{"formula": "orthorhombic RuFe₂BC", "sg": "#58", "xc": "DFT-PBE", "ΔE_f [eV per atom]": 0.1}
{"formula": "hexagonal WMoSe₄", "sg": "#187", "xc": "DFT-r2SCAN", "remark": "doubtful: it includes the strain energy of another functional's geometry", "ΔE_f [eV per atom]": -0.7}
{"formula": "LaCuZr2O6", "sg": "P4/mmm", "xc": "revPBE", "remark": "doubtful: it includes the strain energy of another functional's geometry", "ΔE_f [eV per atom]": -2.6}
{"formula": "orthorhombic SnGeTe₂", "sg": "#26", "xc": "PBE+rVV10L", "remark": "doubtful: it includes the strain energy of another functional's geometry", "ΔE_f [eV per atom]": -0.2}
{"formula": "trigonal ScGe₂SbTe₅", "sg": "#156", "xc": "SevenNet-l3i5 (machine-learned potential)", "remark": "doubtful: it includes the strain energy of another functional's geometry", "ΔE_f [eV per atom]": -0.4}
{"formula": "rock salt GeC", "sg": "#225", "xc": "AM05", "remark": "doubtful: it includes the strain energy of another functional's geometry", "ΔE_f [eV per atom]": 1.2}
{"formula": "monoclinic Ga₂PSb", "sg": "#8", "xc": "DFT (LDA)", "ΔE_f [eV per atom]": 0.0}
{"formula": "tetragonal Sn₂Pb₂Se₃Te", "sg": "#123", "xc": "PET-OMAD-S (machine-learned potential)", "ΔE_f [eV per atom]": -0.4}
{"formula": "B1 HfN", "xc": "DFT-PBEsol", "ΔE_f [eV per atom]": -2.0, "expt.": "formation enthalpy = -369.4 kJ/mol (NaCl type)"}
{"formula": "orthorhombic GaAlSb₂", "sg": "#26", "xc": "DFT-r2SCAN", "ΔE_f [eV per atom]": -0.2}
{"formula": "triclinic Na₂Mn₃Ge₅O₁₄", "sg": "#2", "xc": "PBE+U", "ΔE_f [eV per atom]": -2.1}
{"formula": "tetragonal NaLiH₂", "sg": "#123", "xc": "PET-OMAD-S+D3(BJ) (machine-learned potential)", "ΔE_f [eV per atom]": -0.3}
{"formula": "orthorhombic NaLiTa₂O₆", "sg": "#65", "xc": "MACE-MPA-0+D3(BJ) (machine-learned potential)", "ΔE_f [eV per atom]": -2.8}
{"formula": "W2MoO9", "sg": "P4/mmm", "xc": "DFT-PBEsol", "remark": "doubtful: it includes the strain energy of another functional's geometry", "ΔE_f [eV per atom]": -2.1}
{"formula": "BiSbTe₃", "case": "sheet", "xc": "DFT-PBE", "ΔE_f [eV per atom]": -0.2}
{"formula": "tetragonal Co₂Cu", "sg": "#140", "xc": "DFT (LDA)", "remark": "doubtful: it includes the strain energy of another functional's geometry", "ΔE_f [eV per atom]": 0.4}